DFT results

When reacted SF6 (split into F2S (with no bond to the surface) and 4 × F (on Ti)) on clean (100)-oriented TiN surface (adsorbed at an areal density of 0.86/nm²) is calculated with r²SCAN on r²SCAN+rVV10 geometries (remark: other products may be lower), the work function Φ of the adsorbate/substrate system is 5.13 eV.
We ran r²SCAN+rVV10 on HfCl4 adsorbed on a full inhibitor layer of butanethiol (bound by BuSH + OH* → C4H9S* + H2O; 3.0 per nm²) on hydroxylated monoclinic ZrO2(-111), with 4.5 bridging OH per nm² (1.33 nm² cell) (remark: not checked against measurements) and found that its molecular adsorption energy, E(surface + molecule) − E(surface) − E(molecule) is -2.56 eV.
We ran ωB97M-V//ωB97X-D3(BJ) on gaseous Co(O2CH)2⁺ (cation of: bis(formato)cobalt) and found that its multiplicity of the electronic ground state is 3.
When a 2-atom Ti cluster on bare NiSi(010), in the setting Pnma, whose b is the shortest axis (minimum-energy geometry found, adsorbate–surface reaction allowed) is calculated with RPBE (remark: the same calculation in r2SCAN+rVV10 missed its lab check; may include a change of the surface itself; it reacts with the surface, and a lower structure may well be missing; the thin slab distorts; the surface is metastable, as it has a lower form), the binding energy per atom relative to isolated adatoms (positive = bound) is 0.11 eV, the E_form per atom (vs. bulk metal) is -0.62 eV and the average energy per atom needed to remove all atoms of the cluster from the surface to vacuum as free atoms is 5.43 eV.
We ran r²SCAN on wurtzite GaN alloyed with Zn and Zr at 8.33% and 8.33% of the cation sites, respectively (σ = 0, monodomain, single SQS configuration, Ga40Zn4Zr4N48) (remark: not checked against measurements) and found that its stress-form piezoelectric constant (e33) is 1.12 C/m², its stress-form piezoelectric constant (e31) is -0.48 C/m², its stress-form piezoelectric constant (e15) is -0.27 C/m² and its substrate-clamped piezoelectric coefficient (e31,f) is -0.83 C/m².
When interstitial H in amorphous In-Ga-Zn-O with an In:Ga:Zn atomic ratio of 3:1:2 (model 4 (168 atoms/cell), Fermi level at E_C, reservoir ½H2) is calculated with HISS (remark: a learned potential made the glass; not checked against measurements), the minimum formation energy among the sites for charge +1 is -1.05 eV and the most-stable-site formation energy (charge -1, only hydridic H counted at -1) is 0.34 eV.
When LuB4 in P4/mbm (at the r2SCAN equilibrium geometry) is calculated with r²SCAN+SOC + Boltzmann transport with a constant relaxation time (remark: the same calculation in r2SCAN missed its lab check on Hall coefficients for a constant mean free path; so anisotropic that a polycrystal's value can lie far from the mean), the ordinary low-field Hall coefficient R_H for B ∥ a at 295 K (negative for electrons) is -3.52 ×10⁻¹⁰ m³/C, the low-field ordinary Hall coefficient R_H at 295 K for B ∥ c is -14.6 ×10⁻¹⁰ m³/C and the 295 K ordinary Hall coeff. (low field, avg. over directions, − for electrons, + for holes) is -7.22 ×10⁻¹⁰ m³/C.
We ran rev-vdW-DF2 on CH2NH adsorbed on Si-terminated C49-TiSi2(021) (axes a < c < b) (remark: the surface itself rearranges) and found that its ΔZPE_ads is 0.08 eV, its q_Bader(ads) is -1.17 e, its work function shift on adsorption at 1 adsorbate per 1.36 nm² is -0.28 eV and its highest harmonic vibrational frequency of the adsorbate is 3324 cm-1.
We ran PBE0-D3(BJ)//ωB97X-D3(BJ) on gaseous Ir(iPr-amd)(CO)2 (name: dicarbonyl(N,N'-diisopropylacetamidinato)iridium) (remark: not checked against measurements) and found that its IP_vert is 7.29 eV, its adiabatic ionization energy (AIE) is 7.05 eV, its adiabatic electron affinity (AEA) is 0.22 eV and its first VDE of the corresponding monoanion is 0.97 eV.
When a freestanding ZrO2 membrane with (001) faces and 6 cation layers, derived from the polar oIII polymorph (Pca2_1) (1×2 slab, polar direction c, coverage of 2 OH⁻ (positive face) and 2 H⁺ (negative face) per 53 Å² cell, 1 substitutional Ge per cell on the Zr sublattice in the negative face's first cation plane) is calculated with LDA on r²SCAN+rVV10 geometries (remark: the same calculation in r2SCAN+rVV10 missed its lab check), the segregation energy from the film's middle (negative if favorable) is -1.493 eV per Ge.
We ran r²SCAN+rVV10 on a Si dangling bond (backed by two N and one O) near the interface of Si2N2O on Si(001) (3.4 Å into the amorphous Si2N2O from interface 2, total charge 0, reaction: Si-H + H2O → Si-OH + H2) (remark: one path at one site in one model; not checked against measurements) and found that its E_a,fwd is 1.75 eV, its reverse barrier is 2.29 eV and its ΔE = E_final − E_initial is -0.54 eV.
We ran LDA on polar orthorhombic (Pca21) HfO2 with Sc on 12.5% of the cation sites and F on 6.25% of the anion sites (zero stress, one Hf28Sc4O60F4 special quasirandom structure (SQS)) (remark: not checked against measurements) and found that its average high-frequency dielectric constant ε_∞ is 5.00.